[HSE12] monoclinic Lu₂BiAsO₈ (No. 5): computed band gap = 3.62 eV
[rVV10] rhombohedral SnBi₂Se₂Te₂ (No. 160), +1.6% (0001) biaxial strain: minimum optical phonon frequency ω_min at the Γ point (imaginary modes negative) = 29.65 cm-1